Calculated properties

- BN (space group F-43m), H on N's site, neutral, H relaxed off the site: r2SCAN meta-GGA on-site IFC of H (softest axis) 4.5 eV/Å², intermediate principal on-site spring constant k_mid of hydrogen 4.5 eV/Å², on-site IFC of H (stiffest axis) 36.1 eV/Å²